First-principles data

According to DFT-r2SCAN, Sc2RhIn8 (space group P4/mmm) has a field gradient Vzz (Rh) of 1.04 ×10²¹ V/m² and a field gradient's asymmetry (Rh) of 0.00.
At the DFT-r2SCAN level, InIr₂La₂ (space group P4/mbm, No. 127) shows a volume of 24 Å³/atom.
According to DFT-r2SCAN, ZnCo₂Hf (space group P4/mmm, No. 123) has a calculated band gap with spin-orbit coupling of 0.00 eV.
According to DFT-HSE06, AlZn₂AsO₆ (space group C2/c, No. 15) has a calculated least direct gap of 4.39 eV and a calculated band gap with spin-orbit coupling of 4.31 eV.
At the r²SCAN+U level, MnBi₂F₁₂ (space group P1, No. 1) shows an energy of formation of -2.3 eV/atom.
At the DFT-HSE06 level, CrSrCs₂I₆ (space group C2/m, No. 12) shows a calculated least direct gap of 2.57 eV and a calculated band gap with spin-orbit coupling of 2.44 eV.
According to DFT-r2SCAN, Ni₉YSr₂ (space group R3̄m, No. 166) has a net moment of 0.2 μB/atom.
At the DFT-r2SCAN level, La2PtCu (space group Pmc21) shows an elastic constant (C44) of 13.6 GPa, an elastic constant (C55) of 14.6 GPa and an elastic constant (C66) of 21.1 GPa.
According to r²SCAN+rVV10, RbKCaCl4 (space group I4mm) has an electron mass (in the ab plane) of 0.46 m_e and an electron mass (along c) of 0.49 m_e.
According to DFT-r2SCAN, Y2AlGe3 (space group Pnma) has a nearest neighbours (Ge–Ge) of 2.52 Å, a nearest neighbours (Al–Ge) of 2.54 Å and a nearest neighbours (Y–Ge) of 2.96 Å.
According to DFT-r2SCAN, La₂Si (space group Pnma, No. 62) has a site moments (Si) of -0.03 μB.
At the DFT-r2SCAN level, Au₄Ag₃Pd₂ (space group C2/m, No. 12) shows an elastic constant (C46) of -3.2 GPa.
At the DFT-r2SCAN level, AlIrTi (space group P6̄2m, No. 189) shows an energy of formation of -0.9 eV/atom.
According to DFT-r2SCAN, Sc2MnPt9 (space group P4/mmm) has a shear modulus of 94.3 GPa, a Young's modulus of 248 GPa, a Poisson ratio of 0.31, a density of 17 g/cm³, a hydrostatic bulk modulus of 220 GPa and a universal anisotropy index of 0.30.
At the DFT-r2SCAN level, Ga₅Pd₂Ca (space group Immm, No. 71) shows a field gradient Vzz (Ca) of 2.44 ×10²¹ V/m², a field gradient's asymmetry (Ca) of 0.03, a quadrupole coupling size (Ca) of 2.41 MHz, a highest NQR line (Ca) of 0.516 MHz, a field gradient Vzz (Pd) of -2.46 ×10²¹ V/m² and a field gradient's asymmetry (Pd) of 0.69.
At the DFT-r2SCAN level, BiGa₂In₄ (space group Cmmm, No. 65) shows an energy of formation of 0.1 eV/atom.